Crystal & Case & Theory & Remark & Result \\
\hline
SnS-structured monolayer GeS & at -4% biaxial strain, relaxed from a polar start & PBEsol & not checked against measurements & lattice constant along the armchair axis 3.870 Å; lattice constant along the zigzag axis 3.587 Å; thickness between its outer atomic planes 2.42 Å; polar displacement of the metals along the armchair axis 0.230 Å; in-plane 2D polarization 327 pC/m; effective charge of a metal atom over its polar displacement 6.2 e \\
amorphous indium gallium zinc oxide with an atomic ratio of In:Ga:Zn = 1:1:4 & Ga atom (bonded to 4 O; 3.22 Å from the defect) at an O vacancy (charge +2; the missing O was bonded to 2 Ga and 1 Zn; nearest metals Zn at 2.6 Å, Ga at 3.0 Å, Zn at 3.1 Å, Ga at 3.1 Å and In at 3.1 Å) & LAK on r2SCAN geometries & such values missed their lab check; a learned potential made the glass; includes a lasting rearrangement of the glass; the sign means little, as η is near 1 & quadrupole coupling C_Q of ⁷¹Ga -10.5 MHz \\
amorphous indium gallium zinc oxide with an atomic ratio of In:Ga:Zn = 4:2:3 & Ga atom (neighbours O at 1.81, 1.83 and 1.85 Å; H at 1.64 Å; nearest metal Ga at 2.99 Å; 1.63 Å from the defect) at an O vacancy holding one H (charge +1; as H on metal; the missing O was bonded to 2 In and 1 Ga; nearest metals Ga at 1.6 Å, In at 2.1 Å, In at 2.9 Å, In at 3.1 Å and Ga at 3.2 Å) & LAK on r2SCAN geometries & such values missed their lab check; a learned potential made the glass & quadrupole coupling C_Q of ⁷¹Ga 12.3 MHz; field-gradient asymmetry η 0.29 \\
oxygen interstitial (O_i) in amorphous In-Ga oxide with In:Ga = 1:2 & at a site where it rests at charge 0 as a peroxide ion, with O bonded to Ga at 1.95 Å, In at 2.36 Å, and O bonded to Ga at 1.91 Å, In at 2.17 Å, Fermi level at the conduction band minimum, against ½O2 & r²SCAN & a learned potential made the glass; not checked against measurements, and a related check on crystals missed; one site in one model & formation energy (charge 0) 1.11 eV \\